DFT results

Mn₃CoP₃ (Cmc2₁) by r²SCAN+rVV10 -> formation enthalpy -0.48 eV per atom
AlCO₄ (P-1) by the learned potential PET-OMATPES, at its own relaxed structure and not DFT's -> MLIP-relaxed volume 13.16 A^3/atom, formation energy ΔEf with structures relaxed and evaluated by a machine-learned interatomic potential -1.976 eV per atom, ML-potential decomposition energy (negative if stable, all structures relaxed with the same potential) 48 meV/atom